According to DFT-r2SCAN, AuNbTa₂ (space group Cmmm) has a formation enthalpy of -0.06 eV/atom.